First-principles data

O vacancy near the interface of HfO2/SiO2 on Si(001) (model 2), 2.0 Å deep in a-HfO2, measured from interface 3, the 2nd SiO2/HfO2 interface, 3-fold Hf-coordinated site by HSE06 (remark: one site in one model; one charge is only metastable; the glass itself may hold the carrier; the defect moves or rebonds away from this site; a lower structure may be missing; this method missed its lab check; includes rebonding) => configuration coordinate displacement ΔQ for the +2/0 transition 24.7 amu^½ Å